DFT results

güggenite (MgCu₂O₃), [001]–[010] shear strain: +6.75% | PBEsol+DMFT | largest lasting moment of a d shell in the paramagnet 0.859 μB | largest instantaneous moment of a d shell 0.938 μB
orthorhombic MnCoNi₄ (space group Pmmm, no. 47) | PBEsol+DMFT | largest lasting moment of a d shell in the paramagnet 2.976 μB | largest instantaneous moment of a d shell 3.285 μB
Mn2CoAl (space group F-43m), -1.5% biaxial strain in the (110) plane | PBEsol+DMFT | largest lasting moment of a d shell in the paramagnet 3.015 μB | largest instantaneous moment of a d shell 3.310 μB
tetragonal TaNbCo₄Al₂ (space group P4/mmm, no. 123) | PBEsol+DMFT | largest lasting moment of a d shell in the paramagnet 0.510 μB | largest instantaneous moment of a d shell 1.705 μB | mass enhancement of the quasiparticles 1.922